First-principles data

Pt3Ni4Ge3Si (space group P3m1) (+0.8% biaxial strain in the (0001) plane) was studied in r²SCAN, where its density of states within about 0.4 eV of the Fermi level equals 0.418 states/eV per atom.